NbPtS2Se2 [Pm]; r²SCAN+D3(BJ); electronic density of states near the Fermi level (within about 0.2 eV): 0.505 states/eV per atom
C6H12S2 [P-1]; rVV10; mean atomic volume: 9.8 Å³/atom
zinc sulfide (ZnS) [P63mc, #186], +2.25% uniaxial strain along [1-100], other dimensions held; PBEsol; harmonic average of the effective mass of holes over crystal directions: 0.515 m_0; energy relative to the unstrained structure: 3.355 meV/atom; σ (uniaxial, tension positive): 2.876 GPa [measured: unstrained ZnS (phase not stated): hole mass = 0.58 m_e (300 K, zincblende and wurtzite not distinguished)]
zinc metastannate (ZnSnO3) [P4/mbm, #127]; MACE-MPA-0 (machine-learned potential) (remark: without LO-TO splitting); highest phonon wavenumber at q = 0 (without LO–TO splitting): 883 cm-1
ScI3 [P63/m], started as P63; LDA; calculated band gap: 1.34 eV
lanthanum copper oxytelluride (LaCuOTe) [P4/nmm, #129]; r²SCAN; lowest zone-centre optic mode frequency (negative when imaginary): 17.62 cm-1; mean high-frequency relative permittivity: 7.990; zero-frequency electronic refractive index (directional average): 2.827
As3Ga3In2N3Sb [P31m, #157]; LDA (remark: doubtful: it includes the strain energy of another functional's geometry); formation energy from the elements: -0.05 eV/atom
Hf2S6V [R-3, #148], -1.5% biaxial strain in the (0001) plane; rev-vdW-DF2; mean atomic volume: 19.8 Å³/atom
yttrium ruthenate (Y2Ru2O7) [Fd-3m, #227], -1.5% uniaxial strain along [001], other dimensions held; PET-OMat-S (machine-learned potential); energy relative to the unstrained structure: 2.594 meV/atom; σ (uniaxial, tension positive): -4.657 GPa
Br4Cs2H2S [I4/mmm, #139]; PET-MAD-S 1.6 (machine-learned potential); compression modulus: 9 GPa
C2N2Se4 [P21/c, #14]; PET-MAD-S 1.6+D3(BJ) (machine-learned potential); polycrystalline shear modulus in the Voigt-Reuss-Hill approximation: 4.84 GPa; Hill-averaged Young's modulus: 12.59 GPa; ν (Hill average): 0.300
BaCuH6Ti [F-43m, #216]; PET-OMat-S (machine-learned potential); compression modulus: 48 GPa